{"compound": "WCr3O8", "space_group": "Cmmm", "system": "+0.8% biaxial strain in the (001) plane", "method": "GGA-PBEsol", "computed band gap [eV]": 0.0}
{"compound": "CdZnS2", "space_group": "P3m1", "system": "(0001) biaxial strain, ε = -2.4%", "method": "PET-OMat-S+D3(BJ) (machine-learned potential)", "energy relative to the unstrained cell [meV/atom]": 9.192, "mean in-plane stress, positive in tension [GPa]": -2.841}
{"compound": "SnSeTe", "system": "sheet, on the lattice of MoSeTe", "method": "PET-OMat-S (machine-learned potential)", "remark": "without LO-TO splitting", "top optical phonon [cm⁻¹]": 162}
{"compound": "K2PdF4", "space_group": "I4/mmm", "method": "MACE-MPA-0 (machine-learned potential)", "bulk modulus [GPa]": 40}